Computed values

vdW-DF2 gives cubic TiV₄Mo (F4̄3m) a V/N of 15.3 Å^3/atom.
mBEEF gives rhombohedral Cs₄MgAs₂ (R3̄m) a V/N of 50.2 Å^3/atom.